{"compound": "tetragonal Fe2As", "space_group": "P4/nmm", "system": "(100) surface, 7.3 Å film", "method": "r²SCAN+rVV10", "work function Φ [eV]": 4.66}
{"compound": "tistarite (Ti₂O₃)", "system": "(0001) surface, 9.3 Å film", "method": "DFT-r2SCAN", "remark": "doubtful: it includes the strain energy of another functional's geometry", "surface energy σ [J/m^2]": 1.84}